Calculated properties

Calculations on MgHfIrPt in F-43m with r2SCAN yield a σ_abs/V for a small spherical nanoparticle in water at λ = 400–700 nm of 24 μm²/μm³ and a σ_abs/V for a small spherical nanoparticle in water at λ = 700–1350 nm of 4.7 μm²/μm³.
With r2SCAN+rVV10, we obtain for ZnAuTe2 in I-42d a σ_abs/V for a small spherical nanoparticle in water at λ = 400–700 nm of 10 μm²/μm³ and a σ_abs/V for a small spherical nanoparticle in water at λ = 700–1350 nm of 24 μm²/μm³.
With r2SCAN, we obtain for La2Au3Al4Ge in P-4m2 a σ_abs/V for a small spherical nanoparticle in water at λ = 400–700 nm of 16 μm²/μm³ and a σ_abs/V for a small spherical nanoparticle in water at λ = 700–1350 nm of 6.6 μm²/μm³.
With r2SCAN, we obtain for Ba2Au6InGe in C2/m a σ_abs/V for a small spherical nanoparticle in water at λ = 400–700 nm of 27 μm²/μm³ and a σ_abs/V for a small spherical nanoparticle in water at λ = 700–1350 nm of 4.7 μm²/μm³.
With r2SCAN, we obtain for CaPt5P2 in Immm a σ_abs/V for a small spherical nanoparticle in water at λ = 400–700 nm of 17 μm²/μm³ and a σ_abs/V for a small spherical nanoparticle in water at λ = 700–1350 nm of 6.9 μm²/μm³.
With r2SCAN, we obtain for Ta6VOs in I4/mmm a σ_abs/V for a small spherical nanoparticle in water at λ = 400–700 nm of 12 μm²/μm³ and a σ_abs/V for a small spherical nanoparticle in water at λ = 700–1350 nm of 4.9 μm²/μm³.
Calculations on CaAu4Ga2Sn in R-3m with r2SCAN yield a σ_abs/V for a small spherical nanoparticle in water at λ = 400–700 nm of 11 μm²/μm³ and a σ_abs/V for a small spherical nanoparticle in water at λ = 700–1350 nm of 2.5 μm²/μm³.
Calculations on YZnAl in P-6m2 with r2SCAN yield a σ_abs/V for a small spherical nanoparticle in water at λ = 400–700 nm of 18 μm²/μm³ and a σ_abs/V for a small spherical nanoparticle in water at λ = 700–1350 nm of 6.3 μm²/μm³.
Calculations on Rh2NiSi in Fm-3m with r2SCAN yield a σ_abs/V for a small spherical nanoparticle in water at λ = 400–700 nm of 13 μm²/μm³ and a σ_abs/V for a small spherical nanoparticle in water at λ = 700–1350 nm of 4.2 μm²/μm³.
Calculations on BaZnGaAl2 in I4mm with r2SCAN yield a σ_abs/V for a small spherical nanoparticle in water at λ = 400–700 nm of 12 μm²/μm³ and a σ_abs/V for a small spherical nanoparticle in water at λ = 700–1350 nm of 5.9 μm²/μm³.
With r2SCAN, we obtain for Ni4GeSb in Cmcm a σ_abs/V for a small spherical nanoparticle in water at λ = 400–700 nm of 20 μm²/μm³ and a σ_abs/V for a small spherical nanoparticle in water at λ = 700–1350 nm of 4.3 μm²/μm³.
Calculations on Zr4ON3 in Cmmm with r2SCAN yield a σ_abs/V for a small spherical nanoparticle in water at λ = 400–700 nm of 30 μm²/μm³ and a σ_abs/V for a small spherical nanoparticle in water at λ = 700–1350 nm of 2.3 μm²/μm³.
With r2SCAN, we obtain for BaAlSn in Pnma a σ_abs/V for a small spherical nanoparticle in water at λ = 400–700 nm of 13 μm²/μm³ and a σ_abs/V for a small spherical nanoparticle in water at λ = 700–1350 nm of 6.3 μm²/μm³.
With r2SCAN, we obtain for Cu2PdSnS4 in I-42m a σ_abs/V for a small spherical nanoparticle in water at λ = 400–700 nm of 18 μm²/μm³ and a σ_abs/V for a small spherical nanoparticle in water at λ = 700–1350 nm of 17 μm²/μm³.
Calculations on Y2Au3In in Fmmm with r2SCAN yield a σ_abs/V for a small spherical nanoparticle in water at λ = 400–700 nm of 24 μm²/μm³ and a σ_abs/V for a small spherical nanoparticle in water at λ = 700–1350 nm of 6.8 μm²/μm³.
With r2SCAN, we obtain for BaIn3Ga in Cmcm a σ_abs/V for a small spherical nanoparticle in water at λ = 400–700 nm of 12 μm²/μm³ and a σ_abs/V for a small spherical nanoparticle in water at λ = 700–1350 nm of 4.9 μm²/μm³.
With r2SCAN, we obtain for Ba2Pt6ZnGe in C2/m a σ_abs/V for a small spherical nanoparticle in water at λ = 400–700 nm of 14 μm²/μm³ and a σ_abs/V for a small spherical nanoparticle in water at λ = 700–1350 nm of 5.3 μm²/μm³.
Calculations on Cu2ZnIn in P4/mmm with r2SCAN yield a σ_abs/V for a small spherical nanoparticle in water at λ = 400–700 nm of 9.0 μm²/μm³ and a σ_abs/V for a small spherical nanoparticle in water at λ = 700–1350 nm of 4.0 μm²/μm³.
With r2SCAN, we obtain for Ca2Pt3InGe4 in P-4m2 a σ_abs/V for a small spherical nanoparticle in water at λ = 400–700 nm of 21 μm²/μm³ and a σ_abs/V for a small spherical nanoparticle in water at λ = 700–1350 nm of 7.4 μm²/μm³.
Calculations on Y2Zn3Sn in Pmm2 with r2SCAN yield a σ_abs/V for a small spherical nanoparticle in water at λ = 400–700 nm of 18 μm²/μm³ and a σ_abs/V for a small spherical nanoparticle in water at λ = 700–1350 nm of 6.5 μm²/μm³.
Calculations on Y6AlTe5 in C2/m with r2SCAN+rVV10 yield a σ_abs/V for a small spherical nanoparticle in water at λ = 400–700 nm of 18 μm²/μm³ and a σ_abs/V for a small spherical nanoparticle in water at λ = 700–1350 nm of 14 μm²/μm³.
With r2SCAN, we obtain for Y5ScS6 in C2/m a σ_abs/V for a small spherical nanoparticle in water at λ = 400–700 nm of 67 μm²/μm³ and a σ_abs/V for a small spherical nanoparticle in water at λ = 700–1350 nm of 2.5 μm²/μm³.
With r2SCAN, we obtain for Cu6ZnGa2 in C2/m a σ_abs/V for a small spherical nanoparticle in water at λ = 400–700 nm of 21 μm²/μm³ and a σ_abs/V for a small spherical nanoparticle in water at λ = 700–1350 nm of 2.0 μm²/μm³.
With r2SCAN, we obtain for NbMo3B4 in Amm2 a σ_abs/V for a small spherical nanoparticle in water at λ = 400–700 nm of 15 μm²/μm³ and a σ_abs/V for a small spherical nanoparticle in water at λ = 700–1350 nm of 4.5 μm²/μm³.
Calculations on Cu2Ag2Au5 in C2/m with r2SCAN yield a σ_abs/V for a small spherical nanoparticle in water at λ = 400–700 nm of 31 μm²/μm³ and a σ_abs/V for a small spherical nanoparticle in water at λ = 700–1350 nm of 1.7 μm²/μm³.
Calculations on Sr2MgSbO6 in R-3 with r2SCAN yield a σ_abs/V for a small spherical nanoparticle in water at λ = 400–700 nm of 1.1 μm²/μm³ and a σ_abs/V for a small spherical nanoparticle in water at λ = 700–1350 nm of 18 μm²/μm³.
Calculations on Sc5Ni2PtIn2 in P4/mbm with r2SCAN yield a σ_abs/V for a small spherical nanoparticle in water at λ = 400–700 nm of 16 μm²/μm³ and a σ_abs/V for a small spherical nanoparticle in water at λ = 700–1350 nm of 5.8 μm²/μm³.
With r2SCAN, we obtain for BaMgGaSn2 in I-4m2 a σ_abs/V for a small spherical nanoparticle in water at λ = 400–700 nm of 13 μm²/μm³ and a σ_abs/V for a small spherical nanoparticle in water at λ = 700–1350 nm of 5.4 μm²/μm³.
Calculations on Ti2Ir3Al2 in R-3m with r2SCAN yield a σ_abs/V for a small spherical nanoparticle in water at λ = 400–700 nm of 9.0 μm²/μm³ and a σ_abs/V for a small spherical nanoparticle in water at λ = 700–1350 nm of 3.4 μm²/μm³.
Calculations on ordered Y2CTe0.5Se0.5 in P-6m2 with r2SCAN yield a σ_abs/V for a small spherical nanoparticle in water at λ = 400–700 nm of 13 μm²/μm³ and a σ_abs/V for a small spherical nanoparticle in water at λ = 700–1350 nm of 3.6 μm²/μm³.
Calculations on Ni4Pd2Pt in Cmmm with r2SCAN yield a σ_abs/V for a small spherical nanoparticle in water at λ = 400–700 nm of 16 μm²/μm³ and a σ_abs/V for a small spherical nanoparticle in water at λ = 700–1350 nm of 2.9 μm²/μm³.
With r2SCAN, we obtain for Y2Rh2Sn3 in C2/m a σ_abs/V for a small spherical nanoparticle in water at λ = 400–700 nm of 17 μm²/μm³ and a σ_abs/V for a small spherical nanoparticle in water at λ = 700–1350 nm of 5.7 μm²/μm³.